Calculated properties

Formula, Space group, Method, Result
La₄N₂Se₃, C2/m, r2SCAN+rVV10, electron DOS effective mass 0.94 m_e; Nc at 300 K 2.3e+19 cm^-3; energy of the next conduction band above the lowest one 1.22 eV; mh 1.6 m_e; DOS effective mass m*_DOS (holes) 3.9 m_e; hole effective density of states (Nv) at 300 K 1.9e+20 cm^-3
GeMg₂N₄Sn, Pmn2₁, r2SCAN, principal EFG component Vzz at the Ge site 0.98 ×10²¹ V/m²; Ge quadrupolar asymmetry parameter ηQ 0.95; magnitude of CQ(Ge) 4.66 MHz; highest nuclear quadrupole resonance frequency of germanium 0.716 MHz